DFT results

With r2SCAN, we obtain for InV2O6 in P2_1/m a calculated density of 5.35 g/cm3, a decomposition energy ΔE_d (compound minus competing phases) of 50 meV per atom and a cohesive energy per atom of 5.55 eV per atom.
With r2SCAN, we obtain for Z-phase CrTaN a calculated density of 12.31 g/cm3, a cohesive energy per atom of 6.23 eV per atom and a Fermi-level density of states of 0.319 per eV per atom.
Calculations on Ni2Pd2Cu in I4/mmm with r2SCAN yield a calculated density of 10.39 g/cm3, a cohesive energy per atom of 4.30 eV per atom and a Fermi-level density of states of 0.646 per eV per atom.
Calculations on BABF (BaAl(BO3)F2) in P-62c with r2SCAN yield a calculated density of 4.47 g/cm3, a decomposition energy ΔE_d (compound minus competing phases) of -21 meV per atom and a cohesive energy per atom of 6.21 eV per atom.
With r2SCAN, we obtain for calcium magnesium oxide (CaMgO2) in P2_1/c a calculated density of 3.25 g/cm3, a decomposition energy ΔE_d (compound minus competing phases) of 77 meV per atom and a cohesive energy per atom of 5.39 eV per atom.
With r2SCAN+U, we obtain for cobalt ludwigite (Co3O2(BO3)) a calculated density of 5.36 g/cm3 and a decomposition energy ΔE_d (compound minus competing phases) of 27 meV per atom.
With r2SCAN, we obtain for RuAl2Sn4 in P2/m a calculated density of 6.24 g/cm3, a decomposition energy ΔE_d (compound minus competing phases) of 343 meV per atom, a cohesive energy per atom of 3.78 eV per atom and a Fermi-level density of states of 0.48 per eV per atom.
With r2SCAN, we obtain for CuGeC in P3 a calculated density of 5.43 g/cm3, a decomposition energy ΔE_d (compound minus competing phases) of 70 meV per atom, a cohesive energy per atom of 5.06 eV per atom and a Fermi-level density of states of 0.14 per eV per atom.
With r2SCAN+rVV10, we obtain for AsTeF in P21 a calculated density of 5.33 g/cm3, a decomposition energy ΔE_d (compound minus competing phases) of 23 meV per atom and a cohesive energy per atom of 3.15 eV per atom.
With r2SCAN+rVV10, we obtain for Y2IrSe5 in P-1 (spin-unpolarized) a calculated density of 7.18 g/cm3, a cohesive energy per atom of 5.01 eV per atom and a Fermi-level density of states of 0.542 per eV per atom.
Calculations on Ta3AgSi in P4/mbm with r2SCAN yield a calculated density of 12.92 g/cm3, a decomposition energy ΔE_d (compound minus competing phases) of 331 meV per atom, a cohesive energy per atom of 6.34 eV per atom and a Fermi-level density of states of 0.52 per eV per atom.
Calculations on Ni2ZrCN4 in Pmm2 with r2SCAN+rVV10 yield a calculated density of 3.75 g/cm3, a decomposition energy ΔE_d (compound minus competing phases) of 180 meV per atom, a cohesive energy per atom of 5.75 eV per atom and a Fermi-level density of states of 0.33 per eV per atom.
With r2SCAN+U, we obtain for lithium iron fluorosulfate (LiFe(SO4)F) in C2/c a calculated density of 3.35 g/cm3 and a decomposition energy ΔE_d (compound minus competing phases) of 13 meV per atom. In experiments on LiFe(SO4)F (triclinic, P-1), the density is 3.23 g/cm³.
Calculations on MgZrSe3 in R3c with r2SCAN+rVV10 yield a calculated density of 4.88 g/cm3 and a cohesive energy per atom of 4.62 eV per atom.
With r2SCAN, we obtain for Ti3MoAl2 in P-3m1 a calculated density of 5.10 g/cm3, a decomposition energy ΔE_d (compound minus competing phases) of -30 meV per atom, a cohesive energy per atom of 4.90 eV per atom and a Fermi-level density of states of 0.34 per eV per atom.
With r2SCAN+rVV10, we obtain for SnGeO4 in Pbcn a calculated density of 6.74 g/cm3, a decomposition energy ΔE_d (compound minus competing phases) of 41 meV per atom and a cohesive energy per atom of 5.04 eV per atom.